Q: What does r²SCAN give for orthorhombic ordered Ge0.5Si0.5O2 (Cmmm)?
A: The bulk modulus is 283 GPa.